Calculated properties

Crystal	System	Method	Remark	Result
aqueous-phase scission of the Si-O linkage by OH⁻ in the Si(CH3)(OH)2-OSiH3 cluster representing an organosilicate low-κ dielectric	without additional explicit water molecules, etchant 1 mol L⁻¹, associative route	r²SCAN-D4/SMD//B3LYP-D4	this method missed its lab check; with so few waters the barrier may be far off	activation free energy at 25 °C (largest rise from the reactants or any earlier minimum) 60.1 kJ mol⁻¹; log₁₀(k_TST/s⁻¹) per bond (25 °C, [etchant] = 1 M) 2.3
the aqueous cleavage of the Si-O bond of Si(OH)2F-OSiH3 (a cluster model of SiO2) by HF	4 further explicit waters, etchant at 1 mol/L, an alternative to the lowest path found, associative path	ωB97M-V/SMD//B3LYP-D4	this method missed its lab check	activation free energy at 25 °C (largest rise from the reactants or any earlier minimum) 41.8 kJ mol⁻¹
Si-O bond breaking by acid hydrolysis (H3O⁺, aqueous) in the Si(CH3)F2-OSiH3 cluster model of a low-dielectric-constant organosilicate	3 additional explicit H₂O, etchant at 1 mol L⁻¹, alternative pathway (associative) rather than the lowest found	DLPNO-CCSD(T)/CBS//B3LYP-D4 plus ωB97M-V/SMD solvation	this method missed its lab check; probably too high, as the hydronium must stay beside the bond	activation free energy at 25 °C (largest rise from the reactants or any earlier minimum) 110.8 kJ mol⁻¹
NH3-assisted oxidation by H2O2 in water of the Si-Ge bond in a Si(OH)3-GeH3 cluster representing SiGe	3 additional explicit water molecules, 1 M preassociated etchant, stepwise oxidation	LC-ωPBE-D3(BJ)/SMD//B3LYP-D4	this method missed its lab check; ωB97M-V's barriers for Ge and SiGe are far above those from measured etch rates	activation free energy at 25 °C (largest rise from the reactants or any earlier minimum) 81.0 kJ mol⁻¹; log10 of the per-bond transition state theory rate in s⁻¹ at 25 °C with 1 M preformed etchant complex -1.4
neutral Si–O bond hydrolysis in Si(OSiH3)2(OH)–OH (SiO2 cluster model) in water	associative reaction in pure water with 3 more waters included explicitly	ωB97M-V/C-PCM//B3LYP-D4	this method missed its lab check	activation free energy at 25 °C (largest rise from the reactants or any earlier minimum) 96.6 kJ mol⁻¹; base-10 logarithm of the per-bond Eyring rate (s⁻¹) in neat water at 25 °C -4.1
aqueous SiF3-NHSi(CH3)3 + H3PO4 reaction (Si–N cleavage, SiCN cluster model)	3 additional explicit H₂O, etchant at 1 mol L⁻¹, alternative pathway (associative) rather than the lowest found	r²SCAN-D4/SMD//B3LYP-D4	this method missed its lab check; rough, as a constrained structure stands in for a saddle; ωB97M-V's Si-N barriers are far below those from measured etch rates	activation free energy at 25 °C (largest rise from the reactants or any earlier minimum) 62.1 kJ mol⁻¹
aqueous reaction Ti(OH)3-OSi(OH)3 + HCl (Ti–O cleavage, Ti silicate cluster model)	pathway with the new ligand coordinating to the metal first, 3 additional explicit waters, preformed etchant complex at 1 mol/L	LC-ωPBE-D3(BJ)/SMD//B3LYP-D4	this method missed its lab check; the metal has fewer neighbors than in many solids, so may react far more easily than its film; the metal may hold too few waters; ωB97M-V's barriers on metals are below measured ones; forms with a further bridge, which can be much lower, were left out	activation free energy at 25 °C (largest rise from the reactants or any earlier minimum) 31.6 kJ mol⁻¹; log10 of the per-bond transition state theory rate in s⁻¹ at 25 °C with 1 M preformed etchant complex 7.3
the aqueous cleavage of the Si-Ge bond of Si(GeH3)(OH)2-GeH3 (a cluster model of SiGe) by water	no further explicit waters, etchant at 1 mol/L, direct path with no adduct	ωB97M-V/SMD//B3LYP-D4	this method missed its lab check; ωB97M-V's barriers for Ge and SiGe are far above those from measured etch rates	activation free energy at 25 °C (largest rise from the reactants or any earlier minimum) 123.0 kJ mol⁻¹; base-10 logarithm of the per-bond Eyring rate (s⁻¹) in neat water at 25 °C -8.8